Crystal; Theory; Remark; Result
amorphous Al78Ti22 oxide; r2SCAN+rVV10; a learned potential made the glass; "harmonic heat capacity (100 K) 0.222 J/(g K); harmonic heat capacity (150 K) 0.390 J/(g K); harmonic heat capacity (200 K) 0.538 J/(g K); harmonic heat capacity (250 K) 0.658 J/(g K); harmonic heat capacity (300 K) 0.751 J/(g K); harmonic heat capacity (400 K) 0.879 J/(g K)"
amorphous Ge28Se37S35; r2SCAN+rVV10; a learned potential made the glass; "harmonic heat capacity (500 K) 0.396 J/(g K); harmonic heat capacity (600 K) 0.400 J/(g K)"
boron silicon oxynitride glass (Si/(B+Si) = 0.46, N/(N+O) = 0.25); r2SCAN+rVV10; a learned potential made the glass; "harmonic heat capacity (500 K) 1.09 J/(g K); harmonic heat capacity (600 K) 1.18 J/(g K)"
Ge0.24Te0.21Se0.55 glass; r2SCAN+rVV10; a learned potential made the glass; "harmonic heat capacity (500 K) 0.279 J/(g K); harmonic heat capacity (600 K) 0.281 J/(g K)"